{"compound": "amorphous ternary oxide containing gallium and zinc in a mole ratio of 1 to 1", "system": "O atom (bonded to 3 Zn; 3.81 Å from the defect) at an O vacancy holding two H (charge +2; as one H on metal and a hydroxyl; the missing O was bonded to 2 Ga and 1 Zn; nearest metals Ga at 1.8 Å, Zn at 2.2 Å, Ga at 2.9 Å, Zn at 3.1 Å and Ga at 3.2 Å)", "method": "r²SCAN", "remark": "not checked against measurements; a learned potential made the glass; without the cell's charged background, about 0.2 eV higher per unit of positive charge; with the core hole its sign may differ", "ΔE_B(O 1s, initial state) with respect to the pristine-film O average [eV]": -0.75, "O 1s BE shift (initial state only, same atom, defective minus pristine) [eV]": 0.09}